Simulation summary

## hexagonal Li2TaNbO4 [No. 187], at T = 600 K
r2SCAN meta-GGA results
lattice thermal conductivity along the a axis within a single 100 nm grain: 10 W/m-K
intragrain lattice thermal conductivity along b for a grain size of 100 nm: 10 W/m-K
single-grain lattice thermal conductivity κl (c axis, 100 nm grain): 1.3 W/m-K

## infinite-layer CaCuO2, at T = 300 K
r2SCAN meta-GGA results
lattice thermal conductivity along the a axis within a single 100 nm grain: 9.1 W/m-K
intragrain lattice thermal conductivity along b for a grain size of 100 nm: 9.1 W/m-K
single-grain lattice thermal conductivity κl (c axis, 100 nm grain): 7.0 W/m-K

## yavapaiite-type BaGe(PO4)2, at T = 300 K
r2SCAN meta-GGA results
lattice thermal conductivity along the a axis within a single 100 nm grain: 2.4 W/m-K
intragrain lattice thermal conductivity along b for a grain size of 100 nm: 4.3 W/m-K
single-grain lattice thermal conductivity κl (c axis, 100 nm grain): 1.7 W/m-K

## tetragonal FeHfSbO6 [No. 102], at T = 600 K
r2SCAN+U results
lattice thermal conductivity along the a axis within a single 100 nm grain: 4.3 W/m-K
intragrain lattice thermal conductivity along b for a grain size of 100 nm: 4.3 W/m-K
single-grain lattice thermal conductivity κl (c axis, 100 nm grain): 3.7 W/m-K

## monoclinic Ca5FeO6 [No. 12], at T = 300 K
r2SCAN+U results
lattice thermal conductivity along the a axis within a single 100 nm grain: 4.5 W/m-K
intragrain lattice thermal conductivity along b for a grain size of 100 nm: 3.7 W/m-K
single-grain lattice thermal conductivity κl (c axis, 100 nm grain): 4.3 W/m-K

## zircon-type DyVO4, at T = 300 K
r2SCAN meta-GGA results
lattice thermal conductivity along the a axis within a single 100 nm grain: 5.1 W/m-K
intragrain lattice thermal conductivity along b for a grain size of 100 nm: 5.1 W/m-K
single-grain lattice thermal conductivity κl (c axis, 100 nm grain): 6.7 W/m-K

## CaTiTeO6 [P-31c], at 600 K
r2SCAN meta-GGA results
lattice thermal conductivity along the a axis within a single 100 nm grain: 3.5 W/m-K
intragrain lattice thermal conductivity along b for a grain size of 100 nm: 3.5 W/m-K
single-grain lattice thermal conductivity κl (c axis, 100 nm grain): 1.8 W/m-K

## CsTi2Cl7 [P21/m], at 600 K
r2SCAN+U+rVV10 results
lattice thermal conductivity along the a axis within a single 100 nm grain: 0.27 W/m-K
intragrain lattice thermal conductivity along b for a grain size of 100 nm: 0.76 W/m-K
single-grain lattice thermal conductivity κl (c axis, 100 nm grain): 0.35 W/m-K

## open-framework Si (Si24), at T = 600 K
r2SCAN meta-GGA results
lattice thermal conductivity along the a axis within a single 100 nm grain: 20 W/m-K
intragrain lattice thermal conductivity along b for a grain size of 100 nm: 8.3 W/m-K
single-grain lattice thermal conductivity κl (c axis, 100 nm grain): 11 W/m-K

## paracelsian (BaAl2Si2O8), at T = 300 K
r2SCAN meta-GGA results
lattice thermal conductivity along the a axis within a single 100 nm grain: 2.7 W/m-K
intragrain lattice thermal conductivity along b for a grain size of 100 nm: 2.4 W/m-K
single-grain lattice thermal conductivity κl (c axis, 100 nm grain): 2.3 W/m-K

## tetragonal AgGaSiSe4 [No. 82], at T = 300 K
r2SCAN+rVV10 results
lattice thermal conductivity along the a axis within a single 100 nm grain: 1.3 W/m-K
intragrain lattice thermal conductivity along b for a grain size of 100 nm: 1.3 W/m-K
single-grain lattice thermal conductivity κl (c axis, 100 nm grain): 1.4 W/m-K

## tetragonal ZnIn2SnAs4 [No. 121], at T = 300 K
r2SCAN+rVV10 results
lattice thermal conductivity along the a axis within a single 100 nm grain: 5.9 W/m-K
intragrain lattice thermal conductivity along b for a grain size of 100 nm: 5.9 W/m-K
single-grain lattice thermal conductivity κl (c axis, 100 nm grain): 5.5 W/m-K

## rhombohedral ZnPtO3 [No. 148], at T = 300 K
r2SCAN meta-GGA results
lattice thermal conductivity along the a axis within a single 100 nm grain: 8.6 W/m-K
intragrain lattice thermal conductivity along b for a grain size of 100 nm: 8.6 W/m-K
single-grain lattice thermal conductivity κl (c axis, 100 nm grain): 4.6 W/m-K

## spinel CuInSnS4 [No. 74], at T = 300 K
r2SCAN meta-GGA results
lattice thermal conductivity along the a axis within a single 100 nm grain: 2.5 W/m-K
intragrain lattice thermal conductivity along b for a grain size of 100 nm: 2.0 W/m-K
single-grain lattice thermal conductivity κl (c axis, 100 nm grain): 2.1 W/m-K

## CaFeOSe [Pnma], at 300 K
r2SCAN meta-GGA results
lattice thermal conductivity along the a axis within a single 100 nm grain: 3.3 W/m-K
intragrain lattice thermal conductivity along b for a grain size of 100 nm: 3.3 W/m-K
single-grain lattice thermal conductivity κl (c axis, 100 nm grain): 2.5 W/m-K

## tetragonal CaZnPF [No. 129], at T = 300 K
r2SCAN meta-GGA results
lattice thermal conductivity along the a axis within a single 100 nm grain: 4.6 W/m-K
intragrain lattice thermal conductivity along b for a grain size of 100 nm: 4.6 W/m-K
single-grain lattice thermal conductivity κl (c axis, 100 nm grain): 1.7 W/m-K